{"compound": "SnClF", "space_group": "Pnma, orthorhombic", "method": "r2SCAN+rVV10", "formation energy [eV per atom]": -1.86}